BiSb3Se6 (space group Cm), sheet, 1 layer by DFT-LDA => ionization potential 5.76 eV
Ge2TeSe, sheet by DFT (r2SCAN) => ionization potential 4.44 eV
orthorhombic Cd2SeTe(100) (space group Pmn21, orthorhombic), 4.4 Å thick film by DFT (PBEsol) => ionization potential 5.72 eV
rhombohedral Ga2Al3P2As3(11-20) (space group R3m, rhombohedral), 5.9 Å thick film by DFT (PBE) => ionization potential 5.43 eV
WSSe (space group R3m), sheet, 4 layers by DFT-LDA (remark: doubtful) => ionization potential 5.85 eV
rhombohedral In2SeS (space group R3m, rhombohedral), sheet, 4-layer by HSE06@PBE (remark: doubtful) => ionization potential 5.67 eV
Bi2BrCl5, sheet by MS2 (remark: doubtful) => ionization potential 7.71 eV
orthorhombic IrSbTe(010) (space group Pca21, orthorhombic), 12.8 Å thick film by DFT (PBEsol) => ionization potential 4.96 eV
AgBiAsCl (space group R3m), sheet, 1 layer by HSE06@PBE (remark: doubtful) => ionization potential 4.40 eV
rhombohedral Y2Ni2SiTe(11-20) (space group R3m, rhombohedral), 8.6 Å thick film by DFT (PBE) => ionization potential 2.73 eV
wurtzite zinc telluride(11-20), 10.7 Å thick film by DFT (PBEsol) => ionization potential 5.29 eV [measured: ZnTe (F-43m): ionisation energy = 5.79 eV]
orthorhombic WMoSe4 (space group Pmma, orthorhombic), sheet, 1 layer thick by PBE+D3(BJ) => ionization potential 5.17 eV